Computed values

1. amorphous indium gallium zinc oxide with an atomic ratio of In:Ga:Zn = 3:1:1, H on metal at an O vacancy holding one H (charge +1): r2SCAN (remark: such values missed their lab check, which had only other elements; a learned potential made the glass; some sites include a lasting rearrangement of the glass) average absolute value of C_Q(²H) across 24 sites 0.052 MHz, smallest ²H NMR quadrupolar coupling magnitude C_Q in a set of 24 sites 0.016 MHz, largest ²H NMR quadrupolar coupling magnitude C_Q in a set of 24 sites 0.088 MHz, site-to-site variation in the absolute ²H quadrupole coupling constant C_Q (1σ, 24 sites) 0.017 MHz, average absolute quadrupolar coupling constant C_Q of H-2, 7 sites bonded to 2 In 0.050 MHz, magnitude of the ²H quadrupole coupling constant C_Q (e²qQ/h), mean of 7 sites bonded to 1 In and 1 Ga 0.059 MHz
2. amorphous form of InGaZnO4, H on metal at interstitial H (charge -1): r2SCAN (remark: such values missed their lab check, which had only other elements; a learned potential made the glass; some sites aren't minima in HSE06; some sites include a lasting rearrangement of the glass; most sites probably have a lower form) average absolute quadrupolar coupling constant C_Q of H-2, 10 sites bonded to 2 In 0.058 MHz, magnitude of the ²H quadrupole coupling constant C_Q (e²qQ/h), mean of 13 sites bonded to 1 In and 1 Zn 0.065 MHz
3. amorphous form of In2O3, hydroxyl's H at an O vacancy holding two H (charge +2): r2SCAN (remark: such values missed their lab check, which had only other elements; a learned potential made the glass) average absolute value of C_Q(²H) across 7 sites 0.259 MHz, smallest ²H NMR quadrupolar coupling magnitude C_Q in a set of 7 sites 0.221 MHz, largest ²H NMR quadrupolar coupling magnitude C_Q in a set of 7 sites 0.288 MHz, site-to-site variation in the absolute ²H quadrupole coupling constant C_Q (1σ, 7 sites) 0.025 MHz
4. a-In-Zn-O (cation ratio In:Zn = 5:1), H on metal at an O vacancy holding two H (charge +2): HSE06 on r2SCAN geometries (remark: such values missed their lab check, which had only other elements; a learned potential made the glass; some sites include a lasting rearrangement of the glass) average absolute value of C_Q(²H) across 7 sites 0.054 MHz, smallest ²H NMR quadrupolar coupling magnitude C_Q in a set of 7 sites 0.042 MHz, largest ²H NMR quadrupolar coupling magnitude C_Q in a set of 7 sites 0.069 MHz, site-to-site variation in the absolute ²H quadrupole coupling constant C_Q (1σ, 7 sites) 0.009 MHz, average absolute quadrupolar coupling constant C_Q of H-2, 3 sites bonded to 2 In 0.056 MHz, magnitude of the ²H quadrupole coupling constant C_Q (e²qQ/h), mean of 3 sites bonded to 1 In and 1 Zn 0.052 MHz
5. amorphous indium gallium zinc oxide with an atomic ratio of In:Ga:Zn = 2:1:3, hydroxyl's H at interstitial H (charge +1): r2SCAN (remark: such values missed their lab check, which had only other elements; a learned potential made the glass; some sites include a lasting rearrangement of the glass) size of the quadrupole coupling C_Q of ²H (mean over the 5 sites where its O is bonded to 1 In, 1 Ga and 1 Zn) 0.248 MHz, average absolute value of C_Q(²H) across the 5 O–H sites whose O has 1 In and 2 Zn bonded neighbors 0.202 MHz, magnitude of the ²H quadrupole coupling constant C_Q (e²qQ/h), mean of 5 sites whose O bonds to 3 Zn 0.229 MHz